First-principles data

clean (110) surface of tungsten, TaCl5 adsorbed on a full inhibitor layer of butanethiol (bound by BuSH → C4H9S* + ½ H2; 6.1 per nm²), 1.48 nm² cell, gas at 10 Pa by transition-state theory on optB88-vdW//r²SCAN+rVV10 (remark: not checked against measurements; with estimated vibrations) → log10(θ) at adsorption-desorption equilibrium for the intact molecule, 400 °C, reactions ignored -7.8
bare TiN(100), reaction [C4H4N]* + Mo(CO)6 → [C4H4N]Mo(CO)5* + CO at a full inhibitor layer of pyrrole (bound by pyrrole → C4H4N* + ½ H2; 3.9 per nm²), 1.78 nm² cell, gas at 10 Pa by transition-state theory on optB88-vdW//r²SCAN+rVV10 (remark: not checked against measurements; an unconfirmed saddle; other bonds change too; with estimated vibrations) → common logarithm of the rate coefficient for the reverse process (per second) at 250 °C 9.1
OH-terminated monoclinic HfO2(-111) (2.3 terminal and 2.3 bridging OH nm⁻²), tricarbonyl(trimethylenemethane)ruthenium adsorbed on a full inhibitor layer of (dimethylamino)trimethylsilane (bound by SiMe3(NMe2) + H* → SiC3H9* + C2H7N; 3.1 per nm²), less one molecule per cell,, 1.31 nm² cell by optB88-vdW//r²SCAN+rVV10 (remark: not checked against measurements; the reference layer relaxed to a lower form) → adsorption energy for molecular (undissociated) adsorption, negative if favorable -0.67 eV
amorphous SiO2 with 4.1×10¹⁴ OH/cm², reaction O-H* + AlHMe2 → O-AlHMe* + CH4 (AlHMe2 = hydridodimethylaluminium), 1.45 nm² cell by HSE06-D3(BJ)//r²SCAN+rVV10 (remark: not checked against measurements; one patch of a glass that a learned potential made; the slab has a lower form) → overall reaction energy, separated reactants to separated products -2.78 eV
H-covered Ru(0001) (1 ML, fcc sites), reaction HfCp(NMe2)3 → Hf(C5H5)(NMe2)2* + NMe2* (HfCp(NMe2)3 = (cyclopentadienyl)tris(dimethylamido)hafnium), 1.01 nm² cell, gas at 10 Pa by transition-state theory on r²SCAN+rVV10 (remark: this method missed its lab check on sticking probabilities; a lower, reacted state exists; an approximate top, which may be no true saddle; another reaction may be faster; crowded by its periodic images; with estimated vibrations) → base-10 logarithm of the unimolecular rate constant from the adsorbed state in s⁻¹ at 250 °C -0.6
bare Cu(100), reaction [C4H9S]* + Ru(EtCp)2 → EtCp* + [C4H9S]Ru(EtCp) (Ru(EtCp)2 = bis(ethylcyclopentadienyl)ruthenium) at a full inhibitor layer of butanethiol (bound by BuSH → C4H9S* + ½ H2; 5.9 per nm²), 1.01 nm² cell by r²SCAN+rVV10 (remark: not checked against measurements; a surface atom is drawn up, over an unknown barrier; an inhibitor lifts off the surface, over an unknown barrier; crowded by its periodic images; from a constrained structure, not a true saddle) → E_a from the adsorbed state 5.43 eV